[PBEsol (partly with r2SCAN force constants) + T-matrix and Boltzmann transport] C (space group #227), substitutional Zr (ZrC), charge q = 0, n_def = 1×10²⁰ cm⁻³ (remark: the same calculation in r2SCAN missed its lab check; from a small supercell, whose images affect the defect strongly): average rate of phonon scattering by defects at 4 THz = 6.3 ns⁻¹, average rate of phonon scattering by defects at 6 THz = 320 ns⁻¹, average rate of phonon scattering by defects at 8 THz = 370 ns⁻¹, average rate of phonon scattering by defects at 12 THz = 85 ns⁻¹, average rate of phonon scattering by defects at 16 THz = 160 ns⁻¹, average rate of phonon scattering by defects at 24 THz = 150 ns⁻¹
[PBEsol (partly with r2SCAN force constants) + T-matrix and Boltzmann transport] β-SiC, P interstitial defect (P(i)), charge +5, defect conc. 1E20 cm-3, w/o free-carrier scattering (remark: the same calculation in r2SCAN missed its lab check on dopants that give free carriers; the defect's scattering is probably a little low): average rate of phonon scattering by defects at 2 THz = 1.2 ns⁻¹, average rate of phonon scattering by defects at 3 THz = 12 ns⁻¹, average rate of phonon scattering by defects at 4 THz = 180 ns⁻¹, average rate of phonon scattering by defects at 6 THz = 94 ns⁻¹, average rate of phonon scattering by defects at 8 THz = 190 ns⁻¹, average rate of phonon scattering by defects at 12 THz = 230 ns⁻¹
[r2SCAN + T-matrix and Boltzmann transport] ZnInGaO4 (space group #160), substitutional S on the O site (SO), ordered cell, site: O, coordination: 1 Ga + 3 Zn, charge: 0, defect conc.: 1E+20 cm-3 (remark: this method missed its lab check; the real, disordered material conducts heat much less well): average rate of phonon scattering by defects at 0.5 THz = 0.0047 ns⁻¹, average rate of phonon scattering by defects at 1 THz = 0.092 ns⁻¹, average rate of phonon scattering by defects at 1.5 THz = 0.79 ns⁻¹, average rate of phonon scattering by defects at 2 THz = 7.3 ns⁻¹, average rate of phonon scattering by defects at 3 THz = 51 ns⁻¹, average rate of phonon scattering by defects at 4 THz = 40 ns⁻¹
[HSE06 (partly with r2SCAN force constants) + T-matrix and Boltzmann transport] α-Al2O3 (space group R-3c), N on O's site, charge +5, N relaxed off the site, like an interstitial beside a vacancy, no free-carrier scattering, 1e20 defects/cm³ (remark: the same calculation in r2SCAN missed its lab check on dopants that give free carriers; the defect's scattering is probably a little low): average rate of phonon scattering by defects at 2 THz = 3.7 ns⁻¹, average rate of phonon scattering by defects at 3 THz = 20 ns⁻¹, average rate of phonon scattering by defects at 4 THz = 84 ns⁻¹, average rate of phonon scattering by defects at 6 THz = 390 ns⁻¹, average rate of phonon scattering by defects at 8 THz = 350 ns⁻¹, average rate of phonon scattering by defects at 12 THz = 340 ns⁻¹